Al(CH₃O)I(ads) → AlI(ads) + CH₃O(ads) on Al-terminated ZrAl3-type ZrAl₃(110) by RPBE//rev-vdW-DF2 (remark: this method puts whole depositions too far uphill) → reaction energy E_rxn, non-interacting separate adsorbates 0.26 eV
pristine GaP(110) surface, etch step (*Cl)2(*PH)GaCl → the surface without it + GaCl3(g) (GaCl3 leaving; once the site has reacted with 3 HCl), lateral cell area of 1.25 nm² by rev-vdW-DF2//r2SCAN+rVV10 (remark: not checked against measurements) → E_rxn to the isolated products 1.60 eV
reaction WF₆* + Al* → WF₅* + AlF* on the W(110) surface by RPBE//rev-vdW-DF2 (remark: this method puts whole depositions too far uphill; an adsorbed state has a lower form, perhaps behind a barrier) → reaction energy E_rxn, non-interacting separate adsorbates -2.55 eV
MoO₂I₂_ads → MoO₂I_ads + I_ads on silicon-terminated Mo₅Si₃(110) by optB88-vdW//rev-vdW-DF2 (remark: this method puts whole depositions too far uphill) → reaction energy E_rxn, non-interacting separate adsorbates -0.74 eV
the reaction SiH3CH3* → SiH2CH3* + H* on Co/Si-terminated CoSi(100) precovered with 1.9 (Cp) per nm², 1.56 nm² cell by r2SCAN+rVV10//rev-vdW-DF2 (remark: not checked against measurements; it may split as it lands; the slab's lower magnetic state isn't used) → reaction energy E_rxn, non-interacting separate adsorbates -0.43 eV
AlH(CH₂CHCH₂)* → AlH* + CH₂CHCH₂* on Al-terminated Ni₂Al₃(10-11) by RPBE//rev-vdW-DF2 (remark: this method puts whole depositions too far uphill) → reaction energy E_rxn, non-interacting separate adsorbates -0.34 eV
the reaction N2H4* → NH2NH* + H* on Mo(321) precovered with 6.3 I per nm², 1.11 nm² cell by r2SCAN+rVV10//rev-vdW-DF2 (remark: not checked against measurements) → reaction energy E_rxn, non-interacting separate adsorbates -0.91 eV
the reaction CNH2* → NH2* + C* on Pt(111) by r2SCAN+rVV10//rev-vdW-DF2 (remark: not checked against measurements) → reaction energy E_rxn, non-interacting separate adsorbates 0.56 eV
TiO₂ (amorphous), reaction Ti-O + HBr → Ti-Br + H-O of one molecule with one Ti-O bond, lowest value found among bonds of this type by r2SCAN+rVV10 (remark: this method missed its lab check on reaction energies; a learned potential made the glass; the search is unsure in glasses with a metal; the attacked bond doesn't fully break) → reaction energy relative to the gas-phase molecule and the pristine glass (negative = exothermic) -0.52 eV
Si(110), with one F on each top Si atom, etch step H(g) → H (on the site's own Si), with the surface's Si-Si parted (the first reaction of H• near the Si-Si back bond of (*Si)(*SiF)SiF2; once the site has reacted with 1 F2), 1.25 nm² cell by HSE06-D3(BJ)//r2SCAN+rVV10 (remark: not checked against measurements) → relative energy of the product (separated reactants = 0) -1.26 eV
HI(ads) → H(ads) + I(ads) over Ir(111) at 7.8 nm⁻² CO precoverage, simulation cell of 1.03 nm² in the surface plane by r2SCAN+rVV10//rev-vdW-DF2 (remark: not checked against measurements; the layer rearranges into a higher form than its reference, and a lower one may exist; an adsorbed state may be short-lived) → reaction energy E_rxn, non-interacting separate adsorbates -1.85 eV
(2×1)-reconstructed Si₀.₅Ge₀.₅(100) surface with each dimer atom terminated by one chlorine atom, etch step (*Si)GeCl3 + *Ge-Cl → *Si + *Ge + GeCl4(g) (GeCl4 leaving, with a neighbour's Cl; once the site has reacted with 2 Cl2), at the Ge that starts bonded to Cl at 2.18, Cl at 2.18, Cl at 2.19, Cl at 2.78 and Si at 2.53 Å, whose 2.53 Å bond breaks, 1.22 nm² cell by HSE06-D3(BJ)//r2SCAN+rVV10 (remark: not checked against measurements; includes the strain of a crowded layer; may include the relief of strain in an etched pit; one random arrangement of the alloy) → reaction energy to the adsorbed products, before desorption -0.72 eV
Si₂₈B₆P₄O₇₅ glass (a borophosphosilicate with Si, B and P in the atomic proportions 14:3:2), reaction P=O + HCl → P(Cl)-OH of one molecule with one P=O bond, at one typical double bond, 1.45 Å long, between O bonded to 1 P in all and the attacked P, whose O ligands lie at 1.45, 1.57, 1.57 and 1.58 Å by PBE0-D3(BJ) on r2SCAN+rVV10 geometries (remark: the same calculation in r2SCAN+rVV10 missed its lab check on reaction energies; the glass is a bond-switching model) → reaction energy relative to the gas-phase molecule and the pristine glass (negative = exothermic) 0.81 eV
LaAlO₃ (amorphous), reaction La-O + H2 → La-H + H-O of one molecule with one La-O bond, single reaction site chosen for low E_product, 2.22 Å bond, first shell of attacked La: 6 O, of leaving O: 3 La, θ at O = 118° and 127° relative to the bond by r2SCAN on r2SCAN+rVV10 geometries (remark: the same calculation in r2SCAN+rVV10 missed its lab check on reaction energies; a learned potential made the glass; the search is unsure in glasses with a metal; the attacked bond doesn't fully break) → reaction energy relative to the gas-phase molecule and the pristine glass (negative = exothermic) -0.09 eV
CH₃C* dissociation into CH₃* and C* on the Al/Ru-terminated RuAl(110) surface by rev-vdW-DF2 (remark: not checked against measurements) → reaction energy E_rxn, non-interacting separate adsorbates 0.54 eV
clean InN(000-1)-(2×2) surface with In adatoms, reaction H2O(g) → OH* + H* (dissociative adsorption; OH goes to the In adatom and H to the N rest atom) at an adatom and the nearest rest atom (bare In and bare N), 1.30 nm² slab cell by HSE06-D3(BJ)//r2SCAN+rVV10 (remark: not checked against measurements) → product energy referenced to the separated reactants -2.88 eV
β-Si3N4(0001) with 6.0 NH2 and 6.0 NH per nm², etch step (*N)2(*NH)SiH + HCl(g) → (*N)2(*NH)SiCl + H2(g) (HCl replacing H), 1.50 nm² cell by HSE06-D3(BJ)//r2SCAN+rVV10 (remark: not checked against measurements) → E(separated products) − E(separated reactants) -1.00 eV, relative energy of the adsorbed product state (separated reactants = 0) -1.08 eV, energy required to desorb the volatile reaction product 0.07 eV
reaction Rh(cod)(Cp)* + O* → Rh(Cp)* + cyclo[CH(O)CH2CH2CHCHCH2CH2CH]* on Rh(211), cod: 1,5-cyclooctadiene by r2SCAN+rVV10//rev-vdW-DF2 (remark: this method puts whole depositions too far uphill; an adsorbate's ring lies on the surface, and has nearly left its metal; the slab's lower magnetic state isn't used) → reaction energy E_rxn, non-interacting separate adsorbates -0.87 eV
amorphous SiO2 with 4.1 OH per nm², reaction O-H* + O-SnCl3* → (O)2SnCl2* + HCl (later ligand exchange; following O-H* + SnCl4 → O-SnCl3* + HCl; the grafted Sn is bonded to one O and one OH of the surface), 1.45 nm² cell by HSE06-D3(BJ)//r2SCAN+rVV10 (remark: not checked against measurements; one patch of a glass that a learned potential made) → reaction energy ΔE_r to the isolated products 0.88 eV, reaction energy to the adsorbed products, before desorption 0.49 eV, energy needed to release the adsorbed product into the gas phase 0.39 eV
CH₂CCH₂* → CH₂CCH* + H* on Co(0001) by rev-vdW-DF2 (remark: not checked against measurements; the program warned about an electronic state) → reaction energy E_rxn, non-interacting separate adsorbates -0.73 eV
reaction Hf(NH2)(Cp)* → Hf(NH2)* + (Cp)* on Hf/N-terminated HfN(100) by RPBE//rev-vdW-DF2 (remark: this method puts whole depositions too far uphill) → reaction energy E_rxn, non-interacting separate adsorbates 1.51 eV
the reaction SiClF3* → SiF3* + Cl* on Ni/Si-terminated NiSi(010) (axes b < a < c) by RPBE//rev-vdW-DF2 (remark: not checked against measurements) → reaction energy E_rxn, non-interacting separate adsorbates -0.67 eV
reaction TaH(NH3)Cp2* → Ta(NH3)Cp2* + H* on N-terminated ε-TaN(10-11) by optB88-vdW//rev-vdW-DF2 (remark: this method puts whole depositions too far uphill; an adsorbate's ring lies on the surface, and has nearly left its metal) → reaction energy E_rxn, non-interacting separate adsorbates -0.76 eV
α-Al₂O₃(0001), hydroxylated, 15.3 bridging OH groups/nm², reaction O-H* + (O)2TiCl2* → (O)3TiCl* + HCl (later ligand exchange; following O-H* + TiCl4 → O-TiCl3* + HCl and then O-H* + O-TiCl3* → (O)2TiCl2* + HCl; the grafted Ti is bonded to two O and one OH of the surface), 1.37 nm² slab cell by RPBE//r2SCAN+rVV10 (remark: not checked against measurements) → reaction energy ΔE_r to the isolated products 0.46 eV